Simulation summary

With r²SCAN, we obtain for an oxygen vacancy next to a nitrogen-on-oxygen substitution in baddeleyite-type HfO2 (charge state +1, at two O sites coordinated by 3 Hf at 2.04–2.14 Å and 4 Hf at 2.14–2.25 Å, respectively) (remark: such values missed their lab check, which had only other elements; the frozen core may make Hf's shifts 10 to 20% too large) an initial-state Hf 4f BE shift vs. pristine bulk (one atom at 1.9 Å from the defect center, lower-valued of 2 distinct environments there) of -0.09 eV, an initial-state Hf 4f core-level shift (CLS, binding-energy scale) from pristine bulk for one atom in the shell 1.9 Å from the defect center, higher in value of the shell's 2 site classes of 0.00 eV, an initial-state chemical shift of the hafnium 4f binding energy for one atom 2.7 Å from the centre of the defect, referenced to the perfect lattice of 0.10 eV, an initial-state chemical shift of the hafnium 4f binding energy for one atom 3.2 Å from the centre of the defect, referenced to the perfect lattice of 0.26 eV, an initial-state chemical shift of the hafnium 4f binding energy for one atom 3.3 Å from the centre of the defect, referenced to the perfect lattice of 0.44 eV and an initial-state chemical shift of the hafnium 4f binding energy for one atom 5.0 Å from the centre of the defect, referenced to the perfect lattice of 0.43 eV.

With r²SCAN, we obtain for an yttrium-on-hafnium substitution in HfZrO4 (Pc, no. 7) (polar orthorhombic phase, alternating Hf/Zr (001) layers, charge state -1) (remark: such values missed their lab check, which had only other elements; the frozen core may make Hf's shifts 10 to 20% too large) an initial-state chemical shift of the hafnium 4f binding energy for one atom 3.5 Å from the centre of the defect, referenced to the perfect lattice of -0.17 eV, an initial-state chemical shift of the hafnium 4f binding energy for one atom 3.6 Å from the centre of the defect, referenced to the perfect lattice of -0.19 eV and an initial-state chemical shift of the hafnium 4f binding energy for one atom 3.8 Å from the centre of the defect, referenced to the perfect lattice of -0.21 eV.